First-principles data

When the band of the bend of OH bonded to Si (the lower in wavenumber of 2 such; one mode per cell) at the reacting site before the step O-H* + Si(nPr)(OMe)3 → O-Si(nPr)(OMe)2* + MeOH on SiO2(101) (α-cristobalite, 4.9 single silanols/nm²) (1.6 nm² surface cell) is calculated with GGA-PBEsol (remark: such values missed their lab check in r2SCAN+rVV10), the ν̃_harm is 923 cm-1.